Calculated properties

α-GeSe [Pnma], Au on Ge's site; r2SCAN+rVV10; unpaired electrons (charge 0) 1; unpaired electrons (charge -1) 0.0; unpaired electrons (charge -3) 0.0; local moment on the Au atom (charge 0, in its PAW sphere) 0.13 μB
amorphous GaZnO_x (Ga/Zn = 5/1), O atom (bonded to 3 Ga; 3.37 Å from the defect) at an O vacancy holding one H (charge +1; as H on metal; the missing O was bonded to 2 Ga and 1 Zn; nearest metals Ga at 1.6 Å, Zn at 2.3 Å, Ga at 2.8 Å, Ga at 2.8 Å and Ga at 3.2 Å); HSE06 on r2SCAN geometries (remark: such values missed their lab check; a learned potential made the glass); quadrupole coupling C_Q of ¹⁷O 4.47 MHz
hcp-Ru (21$\bar{3}$1) twin boundary (solute: Si), substitutional solute on the Ru site, 3.21 atoms nm⁻²; PBEsol + Landauer transport (remark: the same calculation in r2SCAN missed its lab check on pure metals' clean boundaries; the solute changed the boundary's structure; may not be converged); specific resistance added to the clean boundary's 0.217 fΩ m²; specific resistance 0.984 fΩ m²; mean electron reflection probability 59.7 %; Landauer conductance per area 0.6066 ×10¹⁵ S/m²
TiCpCl3 adsorbed on Si-terminated C54-TiSi2(111) precovered with 17.6 Ti per nm², simulation cell of 1.36 nm² in the surface plane; optB88-vdW//rev-vdW-DF2 (remark: the same calculation in rev-vdW-DF2 missed its lab check on clean surfaces; the program warned about an electronic state; an adsorbed state may be short-lived; it may split as it lands); adsorption energy (negative if bound) -4.62 eV
vapor-phase ligand metathesis of WHF$_5$ with AlH$_3$ giving WH$_2$F$_4$ and AlH$_2$F; PW6B95-D3(BJ)//ωB97X-D3(BJ) (remark: not checked against measurements; one step's saddle wasn't found in DFT); transition-state enthalpy at 298 K (relative to the separated reactants, singlet path, step 2 of 2) -159.5 kJ/mol
amorphous In-Ga-Zn oxide (In:Ga:Zn = 10:1:1), O atom (neighbours In at 2.15 Å (which has 5 O), In at 2.15 Å (5 O), In at 2.16 Å (5 O), In at 2.26 Å (6 O)), defect-free, quenched sample 5; r2SCAN ΔSCF (remark: not checked against measurements; a learned potential made the glass); core-level O 1s binding-energy shift (relative to its element's mean in the defect-free film) 0.26 eV
InGaZnO4 [P2/m], W on In's site next to Zn on Ga's site, Ga and Zn ordered in rows, charge +1, spin 1/2, on the In site with 6 O at a mean 2.19 Å, about C1 symmetry, nucleus: O with 1 W at 1.99 Å, 1 Zn at 2.07 Å and 2 In at 2.23 Å, 1.99 Å from the atom with the most spin; DD-PBE0 on HSE06 geometries; isotropic ¹⁷O hyperfine coupling a -2.03 MHz; axial ¹⁷O hyperfine coupling b (A∥ = a + 2b) -6.05 MHz; quadrupole coupling eQVzz/h of ¹⁷O 1.27 MHz; net spin on the atom (in its Voronoi cell) 0.046 electrons
a-SrTiO$_3$, reaction Sr-O + HF → Sr-F + H-O of one molecule with one Sr-O bond, one 2.54 Å Sr–O bond selected for low product energy, attacked Sr with 7 O neighbours, leaving O with 1 Ti and 3 Sr neighbours at 100°, 104° and 146° to the bond; r2SCAN+rVV10 (remark: a learned potential made the glass; other bonds change too; the molecule falls apart with no barrier; the attacked bond doesn't fully break); zero-point correction to the reaction energy (from the free gas and the empty glass) 0.10 eV
c-silicon, pair made of a substitutional Bi atom and interstitial C, N↑ − N↓ equivalent to 0 μB at q = +1 and 1 μB at q = 0, higher-lying local minimum at q = 0; HISS (remark: other motions may carry the capture; such barriers missed their lab check, and real ones can be far lower); Marcus capture barrier (electron capture at charge +1) 0.30 eV
H$_2$O$_2$/F⁻ oxidation of the Ge-Ge bond in GeH(GeH$_3$)$_2$-GeH$_3$, a cluster model of germanium, in water, +3 explicit H2O, [preassociated etchant] = 1 M, one-step oxidation; ωB97M-V/SMD//B3LYP-D4 (remark: this method missed its lab check); Gibbs energy of the reactant complex relative to the separated reactants (25 °C) 18.5 kJ/mol; Gibbs energy of the transition state relative to the separated reactants (2 Ge-O bonds form, Ge-Ge breaks, O-O breaks and H transfer, 25 °C) 164.1 kJ/mol; Gibbs energy of the product complex relative to the separated reactants (25 °C) -313.1 kJ/mol
HF-induced splitting of Si(OH)$_3$-Ge(SiH$_3$)$_3$ (SiGe model cluster) at its Si–Ge bond under aqueous conditions, with 3 extra explicit water molecules and 1 M etchant, via an associative route; ωB97M-V/SMD//B3LYP-D4 (remark: this method missed its lab check); Gibbs energy of the product complex relative to the separated reactants (25 °C) -90.2 kJ/mol
a free-standing (100) film of 6 cation layers cut from polar orthorhombic (Pca21) Hf0.5Zr0.5O2, polar axis c, Hf and Zr in alternate planes, with 2 NH3 taken up on each face per 26 Å² cell; r2SCAN+rVV10 (remark: not checked against measurements; the lowest empty level may be a vacuum state; sensitive to the arrangement of H; the k-mesh can miss a band edge); electron affinity (polarization's negative face) 0.79 eV; calculated band gap (counting any surface states) 3.71 eV
vapor-phase conversion of MoOCl$_3$ and SiCl$_3$ into MoOCl$_2$ and SiCl$_4$ by an abstraction mechanism; PW6B95-D3(BJ)//ωB97X-D3(BJ) (remark: the same calculation in ωB97M-V missed its lab check on transition metals' reaction enthalpies); reaction enthalpy at 298 K -122.3 kJ/mol
θ-Al2O3 [C2/m], N on O's site next to a vacancy of O, charge 0, spin 1/2, on the O site with 3 Al at a mean 1.83 Å and the O site with 4 Al at a mean 1.93 Å, about Cs symmetry, nucleus: N with 4 Al at 1.83 to 1.92 Å, part of the defect, 4.12 Å from the atom with the most spin; DFT-HSE06 (remark: this charge is never the stable one); net p spin on the atom (in its PAW sphere) 0.025 electrons
ferroelectric lithium niobate [R3c], Pt on the Nb site; G0W0@r2SCAN + r2SCAN relaxation energies (remark: spin-orbit coupling matters here, and is left out; less sure for a partly filled d or f shell; the host's gap is unsure; not converged with the cell's size; not checked against measurements); transition level above valence band (0/-1) 1.73 eV
initially bare Al(110), then modified (added F: 8.9 per nm²), recoil ejection of AlF from the surface, kick along the outward normal to the group AlF as a whole with ligands that it shared with its neighbours, which has 7 Al-Al and 1 F-Al bonds to the surface and whose Al lies 4.31 Å below the highest atom, 0.90 nm² cell at 0 K, one trajectory after a recoil of 6.032 eV; r2SCAN molecular dynamics; magnetic moment within the AlF's atomic spheres (at 10.34 fs) 0.00 μB; magnetic moment within the AlF's atomic spheres (at 25.31 fs) 0.00 μB; magnetic moment within the AlF's atomic spheres (at 43.96 fs) 0.00 μB; magnetic moment within the AlF's atomic spheres (at 69.39 fs) 0.00 μB; magnetic moment within the AlF's atomic spheres (at 102.06 fs) 0.00 μB; magnetic moment within the AlF's atomic spheres (at 144.56 fs) 0.00 μB
Ge dangling bond with O_3 back-bonding and an added F, near the GeO$_2$-on-Ge(001) interface, z = 3.6 Å into amorphous GeO$_2$, with z = 0 at interface 2; HISS (remark: one site in one model; a nearby site is lower; a lower state of another sort isn't counted; the site was built around H, so may be tight; a lower structure may be missing; not checked against measurements); passivation reaction energy (negative if exothermic) exchanging atoms with F2 molecules (Fermi level at mid-gap of Ge) -4.70 eV; passivation reaction energy (negative if exothermic) from HF, releasing 1/2 H2 (Fermi level at mid-gap of Ge) -1.66 eV
SiI$_2$OC(CH$_3$)(CHC(CH$_3$)(O))* → SiIOC(CH$_3$)(CHC(CH$_3$)(O))* + I* on Co/Si-terminated CoSi$_2$(110); harmonic transition-state theory on rev-vdW-DF2 (remark: this method missed its lab check on barriers); log10 of the forward rate constant in s⁻¹ (200 °C) 11.8; log10 of the forward rate constant in s⁻¹ (300 °C) 11.9; log10 of the forward rate constant in s⁻¹ (400 °C) 12.0; log10 of the backward rate constant in s⁻¹ (300 °C, per site at unit coverages) 9.5
amorphous InZnO_x (In/Zn = 1/5), hydroxyl's O at interstitial H (charge +1); r2SCAN with a full core hole (remark: such values missed their lab check; a learned potential made the glass; some sites include a lasting rearrangement of the glass); shift of the onset of the O K-edge absorption (relative to the same atom without the defect, mean over 27 sites) 1.59 eV; shift of the onset of the O K-edge absorption (relative to the same atom without the defect, lowest of 27 sites) 0.64 eV; shift of the onset of the O K-edge absorption (relative to the same atom without the defect, highest of 27 sites) 2.21 eV; scatter (1σ) of the shift of the onset of the O K-edge absorption (over 27 sites) 0.36 eV; shift of the onset of the O K-edge absorption (relative to the same atom without the defect, mean over the 6 sites where it's bonded to 1 In and 2 Zn) 1.78 eV; shift of the onset of the O K-edge absorption (relative to the same atom without the defect, mean over the 19 sites where it's bonded to 3 Zn) 1.54 eV
magnesium zinc oxide MgZnO$_2$ [Pmc2$_1$], Cr on the Mg site, ordered phase of the alloy; r2SCAN with HSE06 band edges (remark: such peaks were too low in GaN; this method missed its lab check on levels); emission peak if radiative (hole capture at charge +1) 0.99 eV
an extra Cl atom in amorphous W36Si14N50, mean over cells, without zero-point energy; DFT-r2SCAN (remark: not checked against measurements; a cell of the glass isn't fully settled; a site's energy may be too low, if the glass itself settled; a most stable site has a host atom moved to another place, and a lower one may have been missed; a learned potential made the glass); solution energy at the most stable site (per atom, from Cl2 gas) -1.34 eV
bare GaAs(110) surface, Cl atom (bonded to Ti; one of 2 alike) of intact adsorbed TiCl4, at a coverage of 0.74/nm²; HSE06 ΔSCF on r2SCAN+rVV10 geometries (remark: its lab check passed, but had no case like this); core-level Cl 2p3/2 binding energy (from the vacuum level of the adsorbate-free surface, calibrated to one measured line) 203.31 eV
a-Al$_2$SiO$_5$, reaction Al-O + H2 → Al-H + H-O of one molecule with one Al-O bond, one representative bond, d(Al–O) = 1.76 Å, forming ∠Al–O–Al = 114° and 128°, attacked Al bound to 4 O, leaving O to 3 Al; r2SCAN+rVV10 (remark: not checked against measurements; a learned potential made the glass; the search is unsure in glasses with a metal); energy of the molecule beside the bond before it reacts (relative to the free gas and the empty glass) -0.02 eV
HN(CH$_3$)$_2$–NiSi(010) adsorption system (nickel/silicon surface termination, Miller indices in the b < a < c setting); detailed balance with unit sticking on rev-vdW-DF2 (remark: this method missed its lab check on binding energies); log10 of the desorption rate constant in s⁻¹ (200 °C) 2.8; log10 of the desorption rate constant in s⁻¹ (300 °C) 5.3; log10 of the desorption rate constant in s⁻¹ (400 °C) 7.0